Computed values

- α-Al(110) on top of tetragonal CuInS2(110): r2SCAN+rVV10 with HSE06 band edges (remark: this method failed a lab check: a barrier's change between two metals on one substrate) electron barrier 0.413 eV, hole barrier 0.775 eV
- fcc Cu(111) on top of InSe(0001) (P63/mmc): r2SCAN+rVV10 with HSE06 band edges (remark: this method failed a lab check: a barrier's change between two metals on one substrate) electron barrier -0.123 eV, hole barrier 1.25 eV
- cubic SrTl(111) on top of palmierite-type Ba3P2O8(0001): r2SCAN+rVV10 with HSE06 band edges (remark: this method failed a lab check: a barrier's change between two metals on one substrate) electron barrier 1.65 eV, hole barrier 5.41 eV
- tetragonal TiAl(101) on top of cubic ZrO2(111): r2SCAN+rVV10 with HSE06 band edges (remark: this method failed a lab check: a barrier's change between two metals on one substrate) electron barrier 0.758 eV, hole barrier 4.24 eV
- tetragonal CoPt(101) on top of SnSe(100) (Pnma): r2SCAN+rVV10 with HSE06 band edges (remark: this method failed a lab check: a barrier's change between two metals on one substrate) electron barrier 0.142 eV, hole barrier 0.841 eV
- hexagonal Mg(0001) on top of orthorhombic PdP2O6(210): r2SCAN+rVV10 with HSE06 band edges (remark: this method failed a lab check: a barrier's change between two metals on one substrate) electron barrier 2.44 eV, hole barrier 1.51 eV